## ZrCuSi2 (I4/mmm)
r2SCAN results
ε_1 at 633 nm: 2.5
dielectric loss factor ε″ at 633 nm wavelength: 23

## strontium calcium lanthanum sulfide Sr2CaLaS4 (P2/m, #10)
r²SCAN+rVV10 results
ε_1 at 633 nm: 2.1
dielectric loss factor ε″ at 633 nm wavelength: 0.93

## intermetallic SrRhAl3 (P4/nmm, #129)
r2SCAN results
ε_1 at 633 nm: -1.3
dielectric loss factor ε″ at 633 nm wavelength: 19

## yttrium rhodium indium arsenide YRh5InAs2 (P4/mmm, #123)
r2SCAN results
ε_1 at 633 nm: -7.1
dielectric loss factor ε″ at 633 nm wavelength: 25

## nickel arsenide Ni7As (Fm-3m, #225)
r2SCAN results
ε_1 at 633 nm: -9.1
dielectric loss factor ε″ at 633 nm wavelength: 25

## intermetallic La4Ga2Sn5 (P2/m, #10)
r2SCAN results
ε_1 at 633 nm: -0.03
dielectric loss factor ε″ at 633 nm wavelength: 19

## Ba6Bi2NF (Fm-3m, #225)
r²SCAN+rVV10 results
ε_1 at 633 nm: 6.5
dielectric loss factor ε″ at 633 nm wavelength: 1.5

## intermetallic Ca2LaPt2 (P2_1/m, #11)
r2SCAN results
ε_1 at 633 nm: -3.4
dielectric loss factor ε″ at 633 nm wavelength: 12

## hafnium zirconium carbide HfZrC2 (R-3m, #166)
r2SCAN results
ε_1 at 633 nm: 3.4
dielectric loss factor ε″ at 633 nm wavelength: 15

## La2NiIrB2N2 (P-4m2, #115)
r2SCAN results
ε_1 at 633 nm: 5.3
dielectric loss factor ε″ at 633 nm wavelength: 9.5

## strontium calcium palladium arsenide SrCaPd2As2 (P-3m1, #164)
r2SCAN results
ε_1 at 633 nm: 5.1
dielectric loss factor ε″ at 633 nm wavelength: 8.9

## Y4PTeS2 (P2/m)
r2SCAN results
ε_1 at 633 nm: -1.3
dielectric loss factor ε″ at 633 nm wavelength: 5.5

## intermetallic HfTi4Mn (C2/m, #12)
r2SCAN results
ε_1 at 633 nm: 5.6
dielectric loss factor ε″ at 633 nm wavelength: 28

## intermetallic ZrTaNb (I4mm, #107)
r2SCAN results
ε_1 at 633 nm: -7.6
dielectric loss factor ε″ at 633 nm wavelength: 18

## CuNiS2 (I-42d)
r2SCAN results
ε_1 at 633 nm: -7.8
dielectric loss factor ε″ at 633 nm wavelength: 4.7

## ZrTaSn (P4/nmm)
r2SCAN results
ε_1 at 633 nm: 4.5
dielectric loss factor ε″ at 633 nm wavelength: 18

## mercury uranium chloride Hg2UCl5 (I4/mmm, #139)
r²SCAN+rVV10 results
ε_1 at 633 nm: 1.6
dielectric loss factor ε″ at 633 nm wavelength: 0.19

## dysprosium nickel boride DyNi2B2 (C2/c, #15)
r2SCAN results
ε_1 at 633 nm: -0.48
dielectric loss factor ε″ at 633 nm wavelength: 15

## intermetallic Ba5Rh3 (P6_3/mcm, #193)
r2SCAN results
ε_1 at 633 nm: 0.26
dielectric loss factor ε″ at 633 nm wavelength: 17

## intermetallic Zr5Ag (P4/mmm, #123)
r2SCAN results
ε_1 at 633 nm: -8.2
dielectric loss factor ε″ at 633 nm wavelength: 22

## SrNiSn4 (Cmcm)
r2SCAN results
ε_1 at 633 nm: -14
dielectric loss factor ε″ at 633 nm wavelength: 20

## V4Ge2CN (P-3m1)
r2SCAN results
ε_1 at 633 nm: -2.7
dielectric loss factor ε″ at 633 nm wavelength: 19

## intermetallic TaAl4 (I4/m, #87)
r2SCAN results
ε_1 at 633 nm: 19
dielectric loss factor ε″ at 633 nm wavelength: 31

## RhPtCuSn (F-43m)
r2SCAN results
ε_1 at 633 nm: -4.6
dielectric loss factor ε″ at 633 nm wavelength: 14